Calculated properties

When monoclinic ScIn₂SiS₂ [C2/c] is calculated with BEEF-vdW, the density of states within about 0.4 eV of the Fermi energy is 0.219 states/eV per atom.